O diffusion in bulk Mo by r²SCAN (remark: this method missed its lab check; the path in the bulk is nearly flat, and its top is unsure) => energy barrier for interstitial O migration 0.02 eV
grain boundary diffusion of O along the Σ7 (321)[-111] symmetric tilt boundary in fcc Cu by GGA-PBEsol (remark: the same calculation in r2SCAN missed its lab check) => activation energy for migration of interstitial O along [-111] 0.63 eV, activation energy for migration of interstitial O along [1-45] 0.63 eV
O diffusion along the coherent interface of Ir(111) with Ru(0001), CSL-type match of 1:1 surface cells, in-plane rotation 0°, Ru strain 0.5% and 0.5% by GGA-PBEsol (remark: the same calculation in r2SCAN missed its lab check; an idealized interface) => activation energy for migration of interstitial O along [-101] 1.34 eV, activation energy for migration of interstitial O along [1-21] 1.34 eV
lateral O diffusion within the coincidence-lattice interface of Ir(111) on N-terminated TiN(111), 16:13 heterointerface supercell, azimuthal angle 13.9°, misfit strain of 0.8% and 0.8% accommodated in TiN by GGA-PBEsol (remark: the same calculation in r2SCAN missed its lab check; an idealized interface; metastable, as the host can rebuild around the defect; some host atoms leave their sites in the lowest form) => activation energy for migration of interstitial O along [-101] 1.93 eV, activation energy for migration of interstitial O along [1-21] 1.93 eV